{"formula": "PbZrO3", "sg": "Pbam", "case": "(001) surface, ending in Pb2O2 over 2 O, from the bulk band edges", "xc": "r²SCAN", "E_vac − E_CBM [eV]": 1.55}
{"formula": "In4GeS4", "sg": "Pa-3, No. 205", "case": "(100) surface plane, outermost layer S, subsurface 2 In, from the bulk band edges", "xc": "HSE", "E_vac − E_CBM [eV]": 4.42}